formula	case	method	remark	H-F distance at the transition state (a bond that the reaction forms) [Å]	H-Pt distance at the transition state (a bond that the reaction breaks, shortest of 3) [Å]	H-Pt distance at the transition state (a bond that the reaction breaks, longest of 3) [Å]	F-Pt distance at the transition state (a bond that the reaction breaks) [Å]	lower bound on the transition state's imaginary frequency [cm-1]
clean Pt(111)	reaction F* + H* → HF (ligand's removal by adsorbed hydrogen; following HF → F* + H*), 1.07 nm² simulation cell	r2SCAN+rVV10	its electronic state is in doubt	1.44	1.65	3.67	2.08	585